Simulation summary

CdSrBa2Te4 (P2/m) by r2SCAN → mean distance between the cadmium site and the 6 closest atoms 3.212 Å
MgCd5Te5S (Cm) by r2SCAN → mean distance between the cadmium site and the 6 closest atoms 3.045 Å